Pt₉Sn₂Ge [P4/mmm, tetragonal] / r2SCAN meta-GGA / mean Bader charge (Pt): -0.37 e / mean Bader charge (Sn): 1.25 e / mean Bader charge (Ge): 0.82 e
C₃H₇CoNO₇ [P2₁2₁2₁, orthorhombic] / r2SCAN+U+rVV10 / electrons per atom (filled shells, C 2p): 1.9 / band centre from the valence band top (filled shells, C 2p): -6.57 eV / electrons per atom (filled shells, O 2p): 4.7 / band centre from the valence band top (filled shells, O 2p): -3.92 eV
C₂₄H₄₀FeN₂O₄ [P-1, triclinic] / HSE06 hybrid DFT / computed least direct gap: 4.75 eV / computed band gap with spin-orbit coupling: 4.71 eV
LiAgRhCl6 [P-31c] / r2SCAN meta-GGA / site moments (Ag): 0.16 μB / site moments (Rh): 0.36 μB / site moments (Cl): 0.06 μB